Computed values

compound	space group	case	functional	remark	result	observed
As1 Li2 Pd1	F$\bar{4}$3m, #216	-	r²SCAN	-	atomic volume 13.8 Å³ per atom	-
AgBi3O6	P21/c	-	HSE06	-	calculated band gap E$_g$ 2.51 eV	-
Ag1 Au2 K1 Na2 Se3	C2/m, #12	-	r2SCANh	-	atomic volume 28.5 Å³ per atom	-
La14 O45 Ti12	P$\bar{3}$, #147	-	r2SCANh	-	E$_f$ -3.65 eV atom⁻¹	-
Zr3SnO8	P2	-	HSE06	-	calculated direct band gap 5.36 eV; density 5.88 g/cc; E$_{hull}$ (compound itself excluded from the hull) 42 meV per atom	-
Ga3 Pt2	P6$_3$/mmc, #194	-	GGA-PBEsol	-	density 11.74 g/cc; DOS(E$_F$) 0.47 per eV per atom	-
Sc3Sb2Te	Immm	-	the Boltzmann equation for a metal (on r2SCAN's electron-phonon coupling, with PBEsol's spin-orbit correction)	-	electron λ$_{mfp}$ (300 K, r2SCAN, any SOC correction applied) 10.6 nm; ρ$_{ph}$(300 K) 21.04 μΩ-cm; r2SCAN resistivity of a square wire of width 8 nm at room temperature, including any spin-orbit correction 34.4 μΩ-cm; Drude relaxation time at room temperature (r2SCAN, with any spin-orbit correction) 17.3 fs; resistivity along the most resistive direction divided by that along the least resistive (r²SCAN, any spin-orbit correction included) 1.06; electrical resistivity due to phonon scattering at room temperature in the direction of highest conductivity (r²SCAN plus any spin-orbit coupling correction) 20.30 μΩ-cm	-
YTe3	Cmcm	wavelength: 633, thickness: 10	r2SCAN+rVV10, from the optical spectrum	-	free-carrier plasma frequency ω$_p$ 5.98 eV	-
Zr3Al2	P42/mnm	spin-orbit: if heavy	anisotropic Eliashberg theory in r2SCAN	-	anisotropic Migdal–Eliashberg critical temperature T$_c$ (r²SCAN, SOC-corrected where applicable) 9.3 K	-
Cd1 F5 In1 O1 Zn1	P2$_1$/c, #14	-	r2SCAN+rVV10	-	calculated band gap E$_g$ 1.98 eV	-
actinium(III) oxide	P$\bar{3}$m1, #164	-	r²SCAN	-	E$_f$ -3.61 eV atom⁻¹	-
PbNb2O6	Amm2	(100) surface	r2SCAN+rVV10	-	specific surface energy 0.88 J m⁻²	-
Hg1 S2 Tl2	Pnnm, #58	-	r²SCAN	-	net magnetic moment μ 0.00 μB/atom	-
Au1 K2 P1	Cmcm, #63	temperature: 600, bands: hse06, carriers: electrons, doping: 19	phonons at Γ and the response to a field (r2SCAN)	-	DC dielectric constant specified in the AMSET settings 12.0; effective phonon energy for polar optical scattering 18 meV	-
Mg3 Ni1 O4	R$\bar{3}$m, #166	temperature: 300	Boltzmann equation in r2SCAN+U	without scattering by spins	average lattice thermal conductivity at room temperature (r2SCAN+U) 23.9 W/mK; r2SCAN+U BTE phonon thermal conductivity κ$_{ph}$ in the direction of poorest heat conduction at room temperature 16.72 W/mK; ratio of maximum to minimum directional lattice thermal conductivity at room temperature from the Boltzmann transport equation with r2SCAN+U 1.64	-
O6 Si1 Ta3(10$\bar{1}$4) slab	R$\bar{3}$m, #166	-	r²SCAN	-	specific surface energy 1.44 J m⁻²	-
6H-AlAs	P63mc	-	r²SCAN	-	modulus of rigidity 45 GPa; Young's modulus 112 GPa	AlAs (F-43m): shear modulus = 42.4 GPa, Young's modulus = 116 GPa
Al2 C1 Pr1 Re2	P4/mmm, #123	gap: HSE06, wavelength: 300, period: 100, width: 30, height: 150	r2SCAN, with independent particles	-	thin-film refractive index (n) at λ = 300 nm 2.22; optical constant k of the film at 300 nm 2.14	-
As2 Cu1	P2$_1$/c, #14	-	HSE06	-	net magnetic moment μ 0.00 μB/atom	-
Y3AlPo6	Cmc21	-	HSEsol	-	calculated band gap E$_g$ 1.28 eV	-
Co1 Pa1 Re1	Imma, #74	-	r²SCAN	-	compression modulus 180 GPa	-
Ca1 O7 Ti3	C2/c, #15	-	r2SCANh	without LO-TO splitting	top zone-centre optical mode 872 cm-1	-
strontium metatantalate	Amm2, #38	-	G₀W₀@r2SCAN, with spin-orbit coupling where it matters, averaged at 300 K, over all directions	-	average electron effective mass (G0W0) 0.78 mₑ	-
EuDy2Ta2WN6	Cmcm	-	r²SCAN	-	compression modulus 257 GPa	-